Ag2S3Se (Cc); r2SCAN + spin-orbit coupling; r2SCAN gap with SOC: 1.51 eV